First-principles data

- Nb6C5S [P-31m, trigonal]: SevenNet-0 (machine-learned potential) (remark: without LO-TO splitting) top optical phonon 630 cm⁻¹
- Ba2CuO2ClBr [I4mm]: MACE-MPA-0 (machine-learned potential) (remark: without LO-TO splitting) top optical phonon 338 cm⁻¹
- MoCo5Si4 [P4/mmm, tetragonal]: MACE-MPA-0 (machine-learned potential) (remark: without LO-TO splitting) top optical phonon 421 cm⁻¹
- B6NP5 [Pmm2, orthorhombic]: PET-MAD-S 1.6 (machine-learned potential) (remark: without LO-TO splitting) top optical phonon 926 cm⁻¹
- urea phase IV (CH4N2O), at p = 1 GPa: PBEsol+D3(BJ) (remark: without LO-TO splitting) top optical phonon 3443 cm⁻¹
- Pt3Au2Ga2 [R-3m]: HSE06 (remark: without LO-TO splitting) top optical phonon 214 cm⁻¹
- monoclinic benzene (C6H6) [P21/c], at 0.5 GPa: PET-OMAD-S+D3(BJ) (machine-learned potential) (remark: without LO-TO splitting) top optical phonon 3096 cm⁻¹
- CdHgSTe [P3m1, trigonal], (11-20) plane strained biaxially by +0.5%: GGA-PBEsol (remark: without LO-TO splitting) top optical phonon 239 cm⁻¹
- FePd2 [Pnma, orthorhombic]: PET-OMat-S (machine-learned potential) (remark: without LO-TO splitting) top optical phonon 217 cm⁻¹
- YHfTaO6 [P-31c]: SOGGA11 (remark: without LO-TO splitting) top optical phonon 724 cm⁻¹
- ZrSn2Se6 [P-3m1, trigonal]: rev-vdW-DF2 (remark: without LO-TO splitting) top optical phonon 249 cm⁻¹
- Hg7O3Cl2 [Pbcm, orthorhombic], (001) plane strained biaxially by -2%: GGA-PBEsol (remark: without LO-TO splitting) top optical phonon 571 cm⁻¹
- CaAg2S2 [P-3m1, trigonal]: GGA-PBEsol (remark: without LO-TO splitting) top optical phonon 259 cm⁻¹
- In5As3S3 [Pmm2, orthorhombic]: PET-MAD-S 1.6 (machine-learned potential) (remark: without LO-TO splitting) top optical phonon 364 cm⁻¹
- In3GaP3Sb [Amm2, orthorhombic]: SOGGA11 (remark: without LO-TO splitting) top optical phonon 325 cm⁻¹
- Fe8Li3ZnGe4 [I4/mmm, tetragonal]: r²SCAN (remark: doubtful: it relaxed to a cell whose proportions differ from the given one's by over 8%; without LO-TO splitting) top optical phonon 593 cm⁻¹
- LaIr2Zn2 [I4/mmm]: HSE06 (remark: without LO-TO splitting) top optical phonon 241 cm⁻¹
- CoIrNi2Cu2 [C2/m, monoclinic]: MACE-MPA-0 (machine-learned potential) (remark: without LO-TO splitting) top optical phonon 249 cm⁻¹
- PtAuAs2 [P-3m1, trigonal]: LDA (remark: without LO-TO splitting) top optical phonon 175 cm⁻¹
- Pd2Pt2Ni3 [Cmmm, orthorhombic]: MACE-MPA-0 (machine-learned potential) (remark: without LO-TO splitting) top optical phonon 232 cm⁻¹
- LuIrAl [P-62m, hexagonal]: GGA-PBEsol (remark: without LO-TO splitting) top optical phonon 334 cm⁻¹
- Cu2ZnSiTe3S [Pc, monoclinic]: PET-MAD-S 1.6+D3(BJ) (machine-learned potential) (remark: without LO-TO splitting) top optical phonon 434 cm⁻¹
- Mg2NaAlSe4 [I-42m]: MACE-MPA-0+D3(BJ) (machine-learned potential) (remark: doubtful: it relaxed to a cell whose proportions differ from the given one's by over 8%; without LO-TO splitting) top optical phonon 368 cm⁻¹
- Ti3Mo5 [Pbam]: EAM (force field) (remark: without LO-TO splitting) top optical phonon 301 cm⁻¹